Li2HfZn2In (I4/mmm) by HISS (remark: doubtful) -> energy of mixing from Li2HfZn3 and Li2HfIn3 in the P4/mmm structure -3.811 meV/atom
NiAs-type PtSn (No. 194), +1.6% biaxial strain in the (11-20) plane by r2SCAN meta-GGA -> lowest optical phonon at the zone centre (negative if imaginary) 70.79 cm⁻¹
Ge4 Mo1 Si4 Ti2 W1 (No. 21) by GGA-PBEsol -> formation energy -0.4 eV/atom
strontium thioaluminate (No. 97) by r2SCAN meta-GGA -> density 2.708 g/cm³, mean distance to the nearest neighbour 2.388 Å, lattice constant a 7.497 Å, lattice constant c 5.887 Å, mean distance from the Sr site to its 8 nearest neighbours 3.174 Å
Cu3 Mo2 Ni1 Ti6 (No. 107) by r2SCAN meta-GGA -> density of states within about 0.4 eV of the Fermi level 1.060 states/eV per atom, highest zone-centre vibration of the computed cell 288.2 cm⁻¹
A15 Cr₃Ge by SG4 (remark: without LO-TO splitting) -> highest zone-center phonon frequency 331 cm-1
K1 Se4 Te1 Tl1 (No. 8), +2.4% biaxial strain in the (001) plane by GGA-PBEsol -> volume 29 Å³/atom
Al1 Ga2 In1 (No. 47) by HSE12 -> computed band gap 0.0 eV
Ba2 Bi1 Rb2 Sb1 (No. 115), on the lattice of K2Ba2BiSb by HSE06 hybrid DFT -> computed band gap 1.4 eV
S1 Se1 Zn2 (No. 156) by r2SCAN meta-GGA -> mean lattice thermal conductivity at 300 K 17.11 W/(m K), lattice thermal conductivity across the c axis at 300 K 17.28 W/(m K), lattice thermal conductivity along the c axis at 300 K 16.76 W/(m K), mean lattice thermal conductivity at 300 K with a single isotope of each element 18.03 W/(m K)
cooperite (platinous sulfide), -0.5% uniaxial strain along [100] by revTPSS -> energy relative to the unstrained cell 0.208 meV/atom, uniaxial stress, positive in tension -0.688 GPa
Ag1 Pt2 Zr1 (No. 139) by HSE06 hybrid DFT -> elastic constant C13 159.9 GPa, elastic constant C33 305.4 GPa, elastic constant C44 105.4 GPa, Poisson's ratio (Hill average) 0.314, longitudinal speed of sound in a polycrystal 4.580 km/s, transverse speed of sound in a polycrystal 2.387 km/s
Al1 Ru1 Ta1 (No. 63) by vdW-DF2 -> density of states within about 0.2 eV of the Fermi level 0.445 states/eV per atom
K2MnCl4Br2 (I4/mmm), +2.4% biaxial strain in the (001) plane, other dimensions held by r2SCAN+rVV10 -> net magnetic moment 0.3 μB/atom
Li2 Se3 Sn1 (No. 44) by SG4 -> hole mass (harmonic mean over directions) 1.097 m_e
Ag1 Sn2 (No. 140), on the lattice of AgIn2 by HSE06 hybrid DFT -> computed band gap 0.0 eV
WRu3C4 (R3m) by r2SCAN+D3(BJ) -> formation energy 0.5 eV/atom
Nb1 O7 Sc2 Ti1 (No. 8) by TPSS (remark: doubtful: it includes the strain energy of another functional's geometry) -> formation energy -3.1 eV/atom
Ag2 As1 Cu1 S4 (No. 121) by MACE-MPA-0 (machine-learned potential) (remark: without LO-TO splitting) -> highest zone-center phonon frequency 310 cm-1
Be1 Ge1 Na2 S3 Se1 (No. 1) by r2SCAN meta-GGA -> mean electronic relative permittivity 4.635, long-wavelength refractive index (mean over directions) 2.153
Tl2Ga2S3Se (R3m) by rVV10 -> formation energy -0.4 eV/atom
rhombohedral barium bismuth oxide, +2.25% biaxial strain in the (11-20) plane by PET-MAD-S 1.6 (machine-learned potential) -> mean in-plane stress, positive in tension 3.178 GPa
Hf1 Ni5 (No. 65) by HSE06 hybrid DFT -> computed band gap 0.0 eV
Al2 Au1 Ni1 (No. 156) by GGA-PBEsol (remark: without LO-TO splitting) -> highest zone-center phonon frequency 360 cm-1